DFT results

HfO2 [Pca21], O-site C complexed with Hf-site Ti, charge -1, spin 1/2, on the O site with 3 Hf at a mean 2.10 Å, about C1 symmetry, nucleus: Hf with 6 O at 2.03 to 2.29 Å and 1 C at 2.25 Å, 2.25 Å from the atom with the most spin; HSE06 (remark: hardly checked against measurements for such a metal; this charge is never the stable one; the electron may be partly the host's own; the isotropic part lacks core polarization); ¹⁷⁷Hf isotropic hyperfine parameter a_iso -5.94 MHz; ¹⁷⁷Hf anisotropic hyperfine parameter b (A∥ = a + 2b) 1.15 MHz